Compound; System; Functional; Result
transition state in the aqueous cleavage of the Hf-O bond of Hf(OH)3-OSi(OH)3 (a cluster model of a silicate of Hf) by acid hydrolysis with H3O⁺; "3 further explicit waters, etchant at 1 mol/L, hydrolysis; at this point: Hf-O breaks"; B3LYP-D4/C-PCM; "Hf–O(leaving group) distance 2.772 Å; abs(ν_imag) 61 cm-1"
the fourth transition state in the aqueous cleavage of the Hf-O bond of HfF3-OSi(OH)3 (a cluster model of a silicate of Hf) by HF2⁻; "3 further explicit waters, etchant at 1 mol/L, a path on which the metal first binds the new group; at this point: Hf-O breaks"; B3LYP-D4/C-PCM; "Hf–O(leaving group) distance 2.803 Å; abs(ν_imag) 92 cm-1"
first transition state in the aqueous cleavage of the Hf-O bond of HfF3-OSi(OH)3 (a cluster model of a silicate of Hf) by HF; "3 further explicit waters, etchant at 1 mol/L, a path on which the metal first binds the new group; at this point: Hf-F forms and H transfer"; B3LYP-D4/C-PCM; "Hf–O(leaving group) distance 2.037 Å; abs(ν_imag) 91 cm-1; d(Hf–F) of the forming bond 2.807 Å; angle between the forming bond and the leaving-group bond 70 deg"
TS3 for Hf–O cleavage by HF in the HfO2 cluster model Hf(OH)3-OHf(OH)3 in aqueous solution; "1 further explicit water, etchant at 1 mol/L, a path on which the metal first binds the new group; at this point: Hf-O breaks"; B3LYP-D4/C-PCM; "Hf–O(leaving group) distance 3.185 Å; abs(ν_imag) 106 cm-1"